- dissociation SiH3Cl* → SiH3* + Cl* on the mixed Ni/Si-terminated NiSi(111) surface precovered with 1.9 dmap per nm², 1.54 nm² cell, dmap: 1-dimethylamino-2-propoxide: optB88-vdW//rev-vdW-DF2 (remark: not checked against measurements; the layer has a lower arrangement that the search missed) reaction energy (each species adsorbed separately) -1.07 eV
- anatase TiO2:Sc,Cl (1 Sc replacing Ti, 1 Cl replacing O, 16-formula-unit cell), lowest arrangement found, stress-free, space group Pm, the ideal anatase cell's axes a ≤ b: DFT-LDA (remark: the same calculation in r2SCAN+rVV10 missed its lab check; the cell is polar, so this may be a frozen ferroelectric's response) soft-mode frequency along a 164 cm-1, soft-mode frequency along b 233 cm-1, soft-mode frequency along c 325 cm-1, soft-mode share of the ionic permittivity along a 0.11, soft-mode share of the ionic permittivity along b 0.31, soft-mode share of the ionic permittivity along c 0.12
- W(100) without adsorbates, recoil ejection of W from the surface, kick 25° from the outward normal at a random open azimuth to the W atom, which has 9 W-W bonds to the surface and is outermost, 0.80 nm² cell at 0 K: r2SCAN molecular dynamics (remark: not checked against measurements; r2SCAN probably overstates the slab's magnetism; the free atom's calculated spin isn't the real one's) outward kinetic energy left to the W once it has escaped (estimated after a recoil of 13.4 eV) 0.18 eV, outward kinetic energy left to the W once it has escaped (estimated after a recoil of 14.14 eV) 0.93 eV, outward kinetic energy left to the W once it has escaped (estimated after a recoil of 15.53 eV) 2.23 eV
- amorphous In-Ga-Zn-O (In:Ga:Zn = 1:1:2), Zn atom (bonded to 4 O; 3.23 Å from the defect) at an O vacancy (charge +2; the missing O was bonded to 2 In and 2 Zn; nearest metals Zn at 2.3 Å, In at 2.3 Å, In at 2.3 Å, Zn at 2.8 Å and Zn at 3.2 Å): HSE06 on r2SCAN geometries (remark: such values missed their lab check; a learned potential made the glass; the sign means little, as η is near 1) quadrupole coupling C_Q of ⁶⁷Zn -23.6 MHz
- hydroxylated α-Al2O3(0001), with 15.3 bridging OH per nm², ordered monolayer of the aminosilane C15H35NOSi (O-H* + R-SiMe2(NMe2) → O-SiMe2R* + HNMe2, R = 11-hydroxyundecyl), 3.41 molecules per nm², 2 per cell: optB88-vdW on rev-vdW-DF2 geometries (remark: this kind of calculation missed its lab check; such changes were mostly too negative) change in work function on coating (the step in the vacuum level, with no band bending) 0.10 eV
- gaseous Co(OAc)3, name: tris(acetato)cobalt: binary-encounter-Bethe (BEB) theory on Hartree-Fock orbitals with an ωB97M-V threshold (remark: not checked against measurements; its ionization threshold is unsure) total electron-impact ionization cross section at 70 eV 21.4 Å², total electron-impact ionization cross section at 100 eV 22.2 Å², total electron-impact ionization cross section at 200 eV 19.4 Å², total electron-impact ionization cross section at 500 eV 12.4 Å², total electron-impact ionization cross section at 1000 eV 7.77 Å²
- amorphous InGaZnO4 surface with 6.9 OH groups per nm², band of the Al-O stretch of OH bonded to Al (mixed with the Al-O stretch of O bonded to Al, Ga and Zn; the higher in wavenumber of 2 such; one mode per cell) at the reacting site after the step O-AlMe(OiPr)* + H2O → O-Al(OH)(OiPr)* + CH4 (earlier: AlMe2(OiPr) monomer binds at O-H and loses Me as CH4), 1.2 nm² cell: GGA-PBEsol (remark: such values missed their lab check in r2SCAN+rVV10; one small patch, and a learned potential made the glass; the product may have lower forms) harmonic wavenumber 879 cm-1
- vanadium on Ti's site in free-standing monolayer TiS3: r2SCAN+rVV10 (remark: not checked against measurements) formation energy when neutral (from bcc V and hcp Ti) 1.45 eV
- polar Pca2_1 Hf0.5Zr0.5O2(001) slab between the N faces of two TiN(111) electrodes shorted together, 8 cation planes thick, ordered alloy, rock-salt TiN strained to fit the film, abrupt single-domain model, polarization counted from cubic fluorite, with 1/2 O added and 1/2 H added for each outermost cation at its top interface, at the bottom electrode: r2SCAN+rVV10 (remark: this method missed its lab check; an electrode reconstructed; includes any change in the interface's bonding) change in the electron barrier on polarization switching (pointing away from the electrode minus toward it) -2.25 eV, effective screening length -0.161 Å
- 4H-SiC, gallium replacing silicon adjacent to vanadium replacing silicon, 4H polytype, charge -1, spin 1/2, on the hexagonal site of Si and the quasi-cubic site of Si, about Cs symmetry, nucleus: V with 4 C at 1.92 to 1.98 Å, part of the defect and with the most spin: HSE (remark: not checked against measurements) quadrupole coupling eQVzz/h of ⁵¹V -5.61 MHz, field-gradient asymmetry η 0.30
- amorphous gallium zinc oxide with an atomic Ga:Zn ratio of 5:1, 13 non-hydroxyl O atoms (those within 4 Å of the defect) at interstitial H (charge +1; as a hydroxyl; nearest metals Ga at 2.4 Å, Ga at 2.4 Å, Ga at 2.8 Å, Zn at 2.9 Å and Ga at 3.0 Å): r²SCAN (remark: not checked against measurements; a learned potential made the glass; without the cell's charged background, about 0.2 eV higher per unit of positive charge) mean initial-state O 1s binding-energy shift (relative to the same atoms without the defect) 0.11 eV
- near-interfacial V_O defect with one H atom added, a-HfO2 on a-InGaZnO4, 0.8 Å into the amorphous InGaZnO4 from interface 1: HSE (remark: one site in one model; the passivant doesn't stay bonded at the defect; this method missed its lab check) isotropic Ga-69 hyperfine coupling of the atom with the most spin (charge state +2) 1290.1 MHz
- amorphous Ga2O3, Ga atom (bonded to 5 O; 3.13 Å from the defect) at an O vacancy (charge +2; the missing O was bonded to 3 Ga; nearest metals Ga at 1.9 Å, Ga at 1.9 Å, Ga at 2.0 Å, Ga at 3.1 Å and Ga at 3.2 Å): HSE06 on r2SCAN geometries (remark: such values missed their lab check; a learned potential made the glass; the sign means little, as η is near 1) quadrupole coupling C_Q of ⁷¹Ga -8.4 MHz
- Pbca-ZrO2 (antipolar orthorhombic polymorph), clamped to the polar phase's (011) plane at +3% biaxial strain, in its own lowest orientation: HSE06 on r2SCAN+rVV10 geometries (remark: not checked against measurements) computed band gap 5.27 eV
- monoclinic HfO2 (P21/c), Mg on Hf's site next to Ti on Hf's site, net spin 1 μB at charge -1 and 0 μB at charge -2: HSE (remark: one charge is never the lowest (negative U)) mass-weighted displacement ΔQ between the charge states (-1/-2) 3.18 amu^½ Å, largest displacement of an atom between the charge states (-1/-2) 0.16 Å
- α-cristobalite SiO2(101) with 2.4 OSiMe3 and 2.4 OH per nm², N atom (in a molecule with no bond to the surface; bonded to 2 C and W; one of 2 alike) of intact adsorbed W(NtBu)2(NMe2)2, coverage 0.61 per nm²: r2SCAN on r2SCAN+rVV10 geometries (remark: one of several forms of this termination) Bader charge of N (ground state) -1.26 e, Bader charge of N (with the core hole, counting its charge) -1.19 e, adsorbate's gain of Bader electrons with the core hole (which overstates the charge transfer) 0.05, range of the initial-state N 1s shifts over the like atoms (highest less lowest) 0.11 eV
- bare GaN(10-10), surface Ga atom (bonded to 3 N, and to N of the adsorbate; level with the adsorbate-free surface's top heavy atom; Ga-N 1.86 to 2.00 Å, Ga-adsorbate N 2.15 Å) beside the adsorbed product of the step NH3 → NH2* + H* (NH3 dissociates at a bond to H), coverage 1.01 per nm²: HSE06 ΔSCF on r2SCAN+rVV10 geometries (remark: its lab check passed, but had no case like this; its calibration, in a metal, may not carry over; the product may have lower forms) core-level Ga 2p3/2 binding energy (from the vacuum level of the adsorbate-free surface, calibrated to one measured line) 1121.90 eV
- beta-Si3N4, Tc_Si, charge +2, spin 1/2, about Cs symmetry, nucleus: Si with 4 N at 1.71 to 1.79 Å, 3.16 Å from the atom with the most spin: DD-PBE0 on HSE06 geometries (remark: the isotropic part lacks core polarization) isotropic ²⁹Si hyperfine coupling a -8.66 MHz, axial ²⁹Si hyperfine coupling b (A∥ = a + 2b) -1.65 MHz
- trigonal tantalum carbide Ta2C (P-3m1, No. 164), Pt impurity, rich limits set by the pure elements or spontaneous vacancies, ignoring other compounds: RPBE on r2SCAN geometries (remark: the same calculation in r2SCAN missed its lab check; this route is in doubt) equilibrium activation energy of diffusion by Ta vacancies, from its most stable site (Ta-rich) 7.06 eV, equilibrium activation energy of diffusion by Ta vacancies, from its most stable site (C-rich) 6.07 eV
- gas-phase silylation Hf(N(CH3)2)3Cp + Si2H6 → Hf(N(CH3)2)2(SiH3)Cp + SiH3N(CH3)2: ωB97M-V//ωB97X-D3(BJ) (remark: not checked against measurements) activation enthalpy at 298 K (from separated reactants, singlet path) 72.4 kJ/mol
- bare tetragonal SrTiO3(001), TiO2-ended, etch step PF3(g) → F (on 1 Ti) + PF2 (on 1 O and 1 Ti) (PF3 breaking its P-F bond), 1.21 nm² cell: r2SCAN+rVV10 zero-point correction to the activation barrier (from the adsorbed state) 0.00 eV, zero-point correction to the transition-state energy (relative to the separated reactants) 0.02 eV, zero-point correction to the adsorption energy before reaction 0.02 eV, zero-point correction to the reaction energy (from the separated reactants to the product) 0.05 eV
- surface reaction BH2N(C(CH3)(NCH3))(CH3)(ads) → Me-amd(ads) + BH2(ads) on Ru(10-11), Me-amd: N,N'-dimethylacetamidinate: rev-vdW-DF2 (remark: this method missed its lab check; a lower, chelated state may have been missed) activation barrier from the adsorbed reactant 1.13 eV
- short-circuited Rh(111)/Hf0.5Zr0.5O2(111)/Rh(111) capacitor with the film in the ferroelectric Pca2_1 phase, 6 cation planes thick, ordered alloy, fcc Rh strained to fit the film, abrupt single-domain model, polarization counted from cubic fluorite, with 1 O removed for each outermost cation at its top interface, polarized toward the top interface, planes counted from the interface that the polarization points away from: r2SCAN+rVV10 (remark: not checked against measurements) mean cation Bader charge in cation plane 1 2.58 e, mean cation Bader charge in cation plane 2 2.67 e, mean cation Bader charge in cation plane 3 2.67 e, mean cation Bader charge in cation plane 4 2.67 e, mean cation Bader charge in cation plane 5 2.67 e, mean cation Bader charge in cation plane 6 2.10 e
- MgO (Fm-3m), vacancy of Mg, net spin 3 μB at charge +1 and 2 μB at charge 0: HSE06 + one-dimensional multiphonon theory (remark: the carrier changes its orbital on the way; from an extrapolated curve; such values missed their lab check badly, and real capture can be far faster) direct multiphonon capture cross-section at 300 K (hole capture at charge 0) 1.7e-16 cm², direct multiphonon capture cross-section at 150 K (hole capture at charge 0) 1.8e-16 cm², direct multiphonon capture cross-section at 450 K (hole capture at charge 0) 2.1e-16 cm², direct multiphonon capture coefficient at 300 K (hole capture at charge 0) 1.3e-09 cm³/s, activation energy of the capture cross-section near 300 K (hole capture at charge 0) 0.01 eV